1. a-SiO$_{2}$ with an OH site density of 4.1 sites/nm², MoOCl4 adsorbed, A = 1.45 nm² per cell: ωB97M-V//r2SCAN+rVV10 (remark: not checked against measurements; one patch of a glass that a learned potential made; the slab has a lower form) adsorption energy of the intact molecule, negative when bound -0.99 eV